Simulation summary

[LDA] Ti2NbRuN4 (space group P-6m2): density of electronic states g(E) within roughly 0.2 eV on either side of the Fermi level = 0.488 states/eV per atom
[PBEsol] Mg6Co2Ag (space group P-3m1): E_form = 0.1 eV per atom
[sX-LDA] orthorhombic B2NP (space group Pmn21, No. 31) (remark: doubtful): m_e* = 0.63 m_e
[MACE-MPA-0 (machine-learned potential)] orthorhombic Zr2S2TeSe (space group Pmc21, No. 26) (remark: doubtful: it includes the strain energy of another functional's geometry): E_form = -1.3 eV per atom
[BLYP] monoclinic CrHf2NbN4 (space group C2/m, No. 12), at the lattice parameters of CrTi2NbN4: density of electronic states g(E) within roughly 0.2 eV on either side of the Fermi level = 0.399 states/eV per atom, DOS spin polarization near E_F = 5.59 %, highest spin moment of any atom = 1.103 Bohr magnetons
[rev-vdW-DF2] HfZrTiPtS8 (space group P2/m): E_onset (α = 10 μm⁻¹) = 1.203 eV, 589 nm reflectivity = 43.09 %, n(589 nm) = 3.089, k at 589 nm = 2.235, n(193 nm) = 1.850, k at 193 nm = 1.815
[PET-OMat-S (machine-learned potential)] orthorhombic CuAuIn (space group Imma, No. 74): E_form = -0.1 eV per atom
[optB86b-vdW] tetragonal HfPdAgAl (space group P42/mmc, No. 131) (remark: doubtful: it includes the strain energy of another functional's geometry): energy per atom referenced to the F-43m atomic arrangement = 7.626 meV/atom
[PBEsol+SOC] NiCo (space group Pmma), at 9 GPa: total magnetic moment per atom = 1.2 μB/atom; vs lab value: Co0.5Ni0.5 (alloy, fcc, Fm-3m) at ambient pressure: saturation moment per atom = 1.173 μB (298 K)
[PBEsol] tetragonal CaLaSeS (space group P4mm, No. 99): E_form = -2.1 eV per atom
[r²SCAN+rVV10] rhombohedral BaLi4P2 (space group R-3m, No. 166): harmonic average of the effective mass of holes over crystal directions = 0.521 m_e
[SevenNet-l3i5 (machine-learned potential)] tetragonal PbZnSTe (space group I-4m2, No. 119): minimum optical phonon frequency ω_min at the Γ point (imaginary modes negative) = -141.0 cm⁻¹
[PBEsol] monoclinic AgP3O8 (space group C2/m, No. 12) (remark: without LO-TO splitting): highest phonon wavenumber at q = 0 (without LO–TO splitting) = 1249 cm⁻¹
[PBEsol] rhombohedral CdTiCl6 (space group R-3, No. 148): C13 = 18.69 GPa, C33 = 57.17 GPa, C44 = 18.74 GPa, median photon energy hν for optical transitions = 4.601 eV, ν (Hill average) = 0.243, polycrystalline longitudinal elastic wave velocity v_l = 3.785 km s⁻¹
[HSE06] orthorhombic CsNpAgS3 (space group Cmcm, No. 63), biaxial ε_∥ = +3.6%, (001) plane: highest spin moment of any atom = 2.939 Bohr magnetons
[r2SCAN] rhombohedral CoNiGe2Si2 (space group R3m, No. 160), +3% biaxial strain in (0001), no Poisson relaxation: density of electronic states g(E) within roughly 0.2 eV on either side of the Fermi level = 0.230 states/eV per atom, mean in-plane stress σ_∥ (positive = tensile) = 9.153 GPa